Crystal & System & Theory & Remark & net per-cycle Mo growth at 400 °C [atoms/nm²] \\
\hline
thermal atomic layer deposition of Mo on the (110) face of molybdenum from allyldicarbonyl(cyclopentadienyl)molybdenum(II) and then H2O & doses: 10 Pa for 2 s then 100 Pa for 10 s, with 5 s purges & a mean-field microkinetic model on rev-vdW-DF2 (worse than guessing on published processes) & this model missed its lab check; the precursor already loosens a ligand as it lands; the model has no sink for the precursor's carbon, so any that stays limits growth; saturation is unsure, as dense layers rebuild the surface; self-limited growth, with solid MoC favoured & 0.45 \\